Calculated properties

According to r2SCAN+rVV10, MgPt2Sn2 (space group Pmmn) has a quadrupolar splitting (QS) of tin-119 of 0.85 mm/s.

At the r2SCAN+rVV10 level, Sn3KAs3 (space group Pnma) shows a quadrupolar splitting (QS) of tin-119 of 1.12 mm/s.